{"compound": "methylated amorphous SiO2 (a model of SiOCH), with 2.8 Si-CH3 and 1.4 OH per nm²", "system": "reaction O-[C3H9Si]* + Ru(dmpd)2 → O-Ru(dmpd)* + [C3H9Si]dmpd (Ru(dmpd)2 = bis(2,4-dimethylpentadienyl)ruthenium) at a full inhibitor layer of (dimethylamino)trimethylsilane (bound by SiMe3(NMe2) + H* → SiC3H9* + C2H7N; 0.7 per nm²), 1.45 nm² cell, gas at 10 Pa", "method": "transition-state theory on rev-vdW-DF2//r2SCAN+rVV10", "remark": "not checked against measurements; from a constrained structure, not a true saddle; one patch of a glass that a learned potential made; the final products' energy is unknown; the slab may have a lower form; with estimated vibrations", "log10 of the net turnover frequency in s⁻¹ at 150 °C, neglecting competing reactions": -29.5, "log10 of the net turnover frequency in s⁻¹ at 250 °C, neglecting competing reactions": -24.1, "log10 of the net turnover frequency in s⁻¹ at 350 °C, neglecting competing reactions": -20.4}